DFT results

- beta-gallium oxide (C2/m, no. 12), complex formed by a substitutional Ca impurity at the Ga site and H in an interstitial position, charge +1, spin 1/2, on the Ga site with 6 O at a mean 2.00 Å, about C1 symmetry, nucleus: Ga with 4 O at 1.80 to 1.90 Å, 1.9 Å from the atom with the most spin: hybrid DFT (HSE06) (remark: the isotropic part lacks core polarization) principal ⁶⁹Ga hyperfine value (smallest in size) -68.4 MHz, principal ⁶⁹Ga hyperfine value (middle in size) -73.1 MHz, principal ⁶⁹Ga hyperfine value (largest in size) -75.4 MHz
- the aqueous cleavage of the Al-O bond of AlF2(H2O)-OAl(OH)2(H2O) (a cluster model of Al2O3) by HF, 3 further explicit waters, etchant at 1 mol/L, a path on which the metal first binds the new group: PBE0-D3(BJ)/SMD//B3LYP-D4 (remark: this method missed its lab check; includes the metal's uptake of water; the metal may hold too few waters; forms with a further bridge, which can be much lower, were left out) Gibbs energy of the reactant complex relative to the separated reactants (25 °C) -29.8 kJ/mol, Gibbs energy of the first transition state relative to the separated reactants (Al-F forms, 25 °C) 3.3 kJ/mol, Gibbs energy of the second transition state relative to the separated reactants (Al-O breaks, 25 °C) -6.0 kJ/mol, Gibbs energy of the product complex relative to the separated reactants (25 °C) -26.3 kJ/mol
- formation of NiCl* and Cl* from NiCl₂* on the Ni/Si-terminated NiSi(111) slab with CH₃ preadsorbed at a surface density of 5.2 nm⁻², lateral cell area: 1.16 nm²: harmonic transition-state theory on rev-vdW-DF2 (remark: this method missed its lab check on clean surfaces' barriers; the layer rearranges into a higher form than its reference, and a lower one may exist; it may split as it lands; the barrier may be too high, as the path starts above the reactants' lowest state) log10 of the forward rate constant in s⁻¹ (200 °C) 5.5, log10 of the forward rate constant in s⁻¹ (300 °C) 6.7, log10 of the forward rate constant in s⁻¹ (400 °C) 7.6
- amorphous In-Ga oxide (In:Ga = 1:2), O atom (bonded to 3 In and 1 Ga at 1.84 to 2.53 Å), defect-free, quenched sample 4: r2SCAN with semicore states (remark: such values missed their lab check; a learned potential made the glass) quadrupole coupling C_Q of ¹⁷O -1.60 MHz